Crystal; Case; Method; Remark; Result
silicon (100) (clean p(2×2) buckled-dimer starting surface, added chlorine coverage 10.2 nm⁻²); one impact of a neutral 15 eV Ar atom, normally incident, offset 0.1 Å from the centre of the widest interatomic gap at the top, straight-line path 0.29 Å from the Cl 1.1 Å below the top and 0.60 Å from the Si 3.0 Å below the top, Ts = 0 K; r2SCAN molecular dynamics; one trajectory, not a mean; "kinetic energy of all atoms neither sputtered nor reflected at the end of the run (495 fs) 3.23 eV; ΔE_pot at end of run (495 fs) 6.65 eV; energy lost to the surrounding solid (modeled as damping) by the end of the simulation at 495 fs 4.60 eV"
bare amorphous Al2O3; one impact of a neutral 25 eV Ar atom, incident along the normal, aimed at a point 0.1 Å from the middle of the widest gap between the top atoms, on a line that passes 0.60 Å from O 1.6 Å below the top and 1.78 Å from Al 1.7 Å below the top, slab at 0 K; r2SCAN molecular dynamics; "the total energy wasn't well conserved; one trajectory, not a mean; a learned potential made the glass"; "kinetic energy of all atoms neither sputtered nor reflected at the end of the run (279 fs) 7.50 eV; ΔE_pot at end of run (279 fs) 7.71 eV; energy lost to the surrounding solid (modeled as damping) by the end of the simulation at 279 fs 7.29 eV"
GaN(10-10) surface without adsorbates; one impact of a neutral 15 eV Ar atom, incident along the normal, aimed at a point 0.1 Å from the middle of the widest gap between the top atoms, on a line that passes 1.64 Å from N at the top and 1.73 Å from Ga 0.3 Å below the top, slab at 0 K; r2SCAN molecular dynamics; one trajectory, not a mean; "kinetic energy of all atoms neither sputtered nor reflected at the end of the run (191 fs) 6.11 eV; ΔE_pot at end of run (191 fs) 4.34 eV; energy lost to the surrounding solid (modeled as damping) by the end of the simulation at 191 fs 0.51 eV"
bare (0001) face of Ru; one impact of a neutral 25 eV Cl atom, normal incidence, impact line 0.77 Å from a top Ru atom and 1.30 Å from another Ru atom 2.0 Å below the top, slab at 0 K; r2SCAN molecular dynamics; one trajectory, not a mean; "kinetic energy of all atoms neither sputtered nor reflected at the end of the run (156 fs) 5.89 eV; ΔE_pot at end of run (156 fs) 7.77 eV; energy lost to the surrounding solid (modeled as damping) by the end of the simulation at 156 fs 1.20 eV"
amorphous SiO2 surface with a free OH density of 1.4 nm⁻²; one impact of a neutral 50 eV Ar atom, incident along the normal, aimed at a point 0.1 Å from the highest Si atom, on a line that passes 1.28 Å from O at the top and 1.96 Å from H 0.1 Å above the top, slab at 0 K; r2SCAN molecular dynamics; "the slab is thin for this impact; one trajectory, not a mean; a learned potential made the glass"; "kinetic energy of all atoms neither sputtered nor reflected at the end of the run (370 fs) 10.13 eV; ΔE_pot at end of run (370 fs) 17.74 eV; energy lost to the surrounding solid (modeled as damping) by the end of the simulation at 370 fs 19.48 eV"